Compound  Space group  Case  Method  Moment within spheres of topmost atoms (Fe) [μB]
(100)-oriented FeMo3S4 surface  P-1  outermost layer Fe, subsurface S  r²SCAN  3.06